DFT results

With LDA, we obtain for hexagonal Mn3Si (space group #194) (up-up-down spin configuration) (remark: doubtful: it includes the strain energy of another functional's geometry) an energy difference ΔE with respect to the FM-initialised solution of -13.69 meV per Mn atom.
Calculations on hexagonal Ba2PtCuSb2 (space group #187) (+3% isotropic strain within the (0001) plane) with HSE06 yield a theoretical energy gap of 0.00 eV.